DFT results

r²SCAN+rVV10 predicts that Rb2TiI4Cl2 (C2/m) has an electron effective mass of 2.70 m_0. r²SCAN+rVV10 predicts that Ba3 Gd1 In1 S6 (No. 167) has an electron effective mass of 0.90 m_0. r²SCAN+rVV10 predicts that C12H7Br3O (P-1) has an electron effective mass of 2.30 m_0. r²SCAN+rVV10 predicts that C7H17NO2Si (No. 4) has an electron effective mass of 4.50 m_0. r2SCAN gives zinc tetraborate (No. 63) an electron effective mass of 0.68 m_0. r²SCAN+rVV10 gives Cl1 Cs1 N1 (No. 14) an electron effective mass of 14.00 m_0. r²SCAN+U+rVV10 predicts that Ca1 Cl6 Mn1 Pb1 (No. 163) has an electron effective mass of 1.10 m_0. r²SCAN+rVV10 gives In2 K2 O1 Sb2 (No. 12) an electron effective mass of 0.26 m_0. r2SCAN gives Li1 O6 Sb1 Tl2 (No. 146) an electron effective mass of 0.27 m_0. r2SCAN gives Ba2 O6 Sn1 Zr1 (No. 225) an electron effective mass of 0.47 m_0. r2SCAN predicts that Eu1 Na1 O8 S2 (No. 11) has an electron effective mass of 26.00 m_0. r²SCAN+rVV10 gives Br5 Ca2 Na1 (No. 63) an electron effective mass of 0.40 m_0. r²SCAN+rVV10 predicts that Au1 Cs2 Nb1 S4 (No. 70) has an electron effective mass of 2.00 m_0. r²SCAN+rVV10 gives C24H20N4 (No. 121) an electron effective mass of 9.30 m_0. r²SCAN+U gives Ca4 Fe9 O17 (No. 1) an electron effective mass of 3.70 m_0. r2SCAN predicts that rubidium hexafluoroniobate (No. 148) has an electron effective mass of 26.00 m_0. r2SCAN predicts that Li4P4O8N4H4·4H2O (No. 2) has an electron effective mass of 0.60 m_0. r²SCAN+rVV10 gives CH3LaO7S (No. 78) an electron effective mass of 10.00 m_0. r2SCAN predicts that Be1 P4 Si2 Zn1 (No. 82) has an electron effective mass of 0.37 m_0. r2SCAN gives Cl1 O8 Si2 Y3 (No. 62) an electron effective mass of 1.30 m_0. r²SCAN+rVV10 predicts that Cs1 Mg1 Sb1 (No. 129) has an electron effective mass of 0.33 m_0. r2SCAN predicts that Na1 O5 Sb1 Ti1 (No. 15) has an electron effective mass of 1.30 m_0. r2SCAN predicts that Bi2Cu2ZrO4S2 (I4/mmm) has an electron effective mass of 0.30 m_0. r2SCAN gives K5Li2NdF10 (Pnma) an electron effective mass of 0.60 m_0. r2SCAN gives BiNbO4 (Pnna) an electron effective mass of 1.50 m_0. r²SCAN+rVV10 predicts that C14H12Br2S3 (P21212) has an electron effective mass of 5.40 m_0. r2SCAN gives zinc dichromate (No. 4) an electron effective mass of 6.20 m_0. r2SCAN gives K2 O4 Tb1 Tm1 (No. 10) an electron effective mass of 0.70 m_0. r²SCAN+rVV10 gives CsNa2Cl3 (Immm) an electron effective mass of 0.45 m_0. r²SCAN+rVV10 gives ordered Mg0.25Hg0.25Cd0.5S (No. 121) an electron effective mass of 0.19 m_0. r²SCAN+rVV10 predicts that CH3N5OZn (No. 57) has an electron effective mass of 3.10 m_0. r2SCAN gives lead dioxide (No. 87) an electron effective mass of 0.30 m_0.